crystal	symmetry	case	method	result
tetragonal Pd-Ag-Al compound Pd2Ag2Al	No. 139	-	r2SCAN+SOC	density of states within about 0.2 eV of the Fermi level 0.250 states/eV per atom
trigonal yttrium scandium indium nitride YSc4InN6	No. 156	-	GGA-PBEsol	volume 11.9 Å³ per atom
tetragonal Ba-La-Cu compound BaLa2Cu	No. 99	-	r2SCAN+SOC	volume 34.6 Å³ per atom
cubic Hf-Li-Ga compound Hf2LiGa	No. 225	lattice fixed to that of Hf2CuGa	GGA-PBEsol	density of states within about 0.2 eV of the Fermi level 0.464 states/eV per atom; mean Fermi velocity 3.506 10⁵ m/s; Drude plasma energy (mean over directions) 3.462 eV; resistivity times mean free path, ρλ (mean over directions) 18.17 10⁻¹⁶ Ω m²